Computed values

r2SCAN+U run on triclinic CeTiV2O6 (P1) finished: effective mass mn* for electrons 17° away from the a axis = 14 m0, electron effective mass at 13° from [01−1] = 20 m0
DFT (r2SCAN) run on hexagonal YZr2Al6 (P6/mmm) finished: bulk elastic modulus = 102 GPa